Computed values

Q: What does r2SCAN+U+rVV10 give for orthorhombic NaFeCl4 in P2_12_12_1, no. 19?
A: The mean Bader basin volume V_Bader of Na is 9.9 Å^3, the mean Bader basin volume V_Bader of Fe is 10.8 Å^3 and the mean Bader basin volume V_Bader of Cl is 32.0 Å^3.